Relaxed structures from a DFT study of Zn2SnO4 (P4122) with Zr on 12.5% of the Zn sites (3.1×10²¹ cm⁻³); periodic array of neutral dopants, site beside 4 O, at the undoped r2SCAN lattice

They can include metastable forms, forms that only their symmetry keeps from distorting, and reference structures, such as a clean host or a free molecule. Many lattices were held, and may come from another functional.

A doped cell (16 O, 4 Sn, 7 Zn and 1 Zr atoms), relaxed in r2SCAN on the undoped crystal's lattice:
28
Lattice="6.133 0 0 0 6.133 0 0 0 8.6148" pbc="T T T"
Zr 0 1.335 0
Sn 3.066 1.285 0
O 4.735 2.98 0.138
O 4.761 5.993 0.121
Zn 1.499 4.485 1.128
O 0.015 1.6 2.097
Sn 4.673 3.109 2.192
O 3.167 4.571 2.233
Zn 4.72 0.021 2.262
O 3.331 1.567 2.292
O 6.05 4.591 2.275
Zn 1.642 1.586 3.29
O 4.569 3.252 4.254
Zn 0 4.747 4.307
Sn 3.066 4.72 4.307
O 1.552 6.069 4.32
O 4.581 6.069 4.294
O 1.564 3.252 4.361
Zn 4.491 1.586 5.324
O 2.802 1.567 6.323
O 0.083 4.591 6.34
Zn 1.413 0.021 6.353
Sn 1.46 3.109 6.423
O 2.966 4.571 6.382
O 6.118 1.6 6.518
Zn 4.634 4.485 7.487
O 1.398 2.98 8.476
O 1.372 5.993 8.493

A doped cell (Sn4Zn7ZrO16), relaxed in r2SCAN on the undoped crystal's lattice:
{"group": "C2", "cell": {"a": 8.673, "b": 8.673, "c": 8.615, "beta": 90.0}, "sites": [["O", "4c", 0.1077, 0.3641, 0.3776], ["O", "4c", 0.1168, 0.6334, 0.1125], ["O", "4c", 0.1205, 0.1323, 0.62], ["O", "4c", 0.1252, 0.8783, 0.8861], ["O", "4c", 0.1287, 0.876, 0.3644], ["O", "4c", 0.1289, 0.1214, 0.1331], ["O", "4c", 0.1327, 0.384, 0.8651], ["O", "4c", 0.14, 0.6084, 0.6249], ["Sn", "4c", 0.126, 0.6421, 0.8657], ["Sn", "4c", 0.1376, 0.3664, 0.6163], ["Zn", "2b", 0, 0.7445, 0.5], ["Zn", "4c", 0.1122, 0.1089, 0.3817], ["Zn", "4c", 0.1124, 0.8828, 0.1267], ["Zn", "4c", 0.2447, 0.5031, 0.2533], ["Zr", "2a", 0, 0.2515, 0]]}

A doped cell (16 O, 4 Sn, 7 Zn and 1 Zr atoms), relaxed in r2SCAN on the undoped crystal's lattice:
28
Lattice="6.133 0 0 0 6.133 0 0 0 8.6148" pbc="T T T"
O 1.564 0.114 0.025
O 4.552 6.115 0.038
Zn 1.561 4.499 1.009
O 6.028 1.631 2.03
O 3.18 1.699 1.974
Sn 4.747 3.229 2.02
Zn 4.683 6.062 2.131
O 0.349 5.236 2.391
O 2.84 5.221 2.394
Zr 1.538 0.825 2.869
O 1.579 3.091 4.317
O 4.571 3.14 4.326
Zn 6.098 4.598 4.342
O 4.572 5.994 4.31
Sn 3.1 4.566 4.361
O 1.608 6.04 4.616
Zn 4.569 1.484 5.39
Sn 1.413 2.958 6.395
O 0.071 4.483 6.417
O 2.892 4.464 6.415
O 0.065 1.461 6.497
O 2.898 1.491 6.505
Zn 1.369 6.012 6.591
Zn 4.566 4.514 7.49
Sn 3.117 1.427 8.521
Zn 6.086 1.353 8.532
O 4.609 2.804 8.47
O 1.593 2.924 8.5
